Computed values

gas-phase dissociative ionization e⁻ + AlMe(OMe) → AlMe⁺ + OCH3 + 2 e⁻ by ωB97M-V//ωB97X-D3(BJ) (remark: not checked against measurements) -> minimum energy thermochemically required for the reaction at 0 K 10.92 eV
one adsorbed Cu atom at a B-type step (triangular microfacet) of Cu(111) with an alternating Cu–Mg step edge by r2SCAN+rVV10 (remark: this method missed its lab check on metal adatoms; the added element's arrangement is assumed; one such structure, met by chance) -> E_ads (free-atom reference) after it has entered or rearranged the surface -4.142 eV
the gas-phase ion-pair formation e⁻ + ZnEt(NMe2) → ZnEt⁺ + NMe2⁻ + e⁻ by PBE0-D3(BJ)//ωB97X-D3(BJ) (remark: not checked against measurements) -> minimum energy thermochemically required for the reaction at 0 K 9.33 eV
bare Mo(110) surface, reaction C4H9S* → C4H9* + S* at a full inhibitor layer of butanethiol (bound by BuSH → C4H9S* + ½ H2; 5.9 per nm²), 1.54 nm² periodic slab model by transition-state theory on r2SCAN+rVV10 (remark: this method missed its lab check on layers' densities and losses; a structure isn't fully relaxed; the loss may only thin the layer; the product can fall back, so it assumes a further step that takes 1 s; the products may lie far above their lowest places) -> log10(net TOF / s⁻¹) at 150 °C, without competing reactions -0.2, log10(net TOF / s⁻¹) at 250 °C, without competing reactions -0.1, log10(net TOF / s⁻¹) at 350 °C, without competing reactions -0.1, log10(net TOF / s⁻¹) at 450 °C, without competing reactions -0.1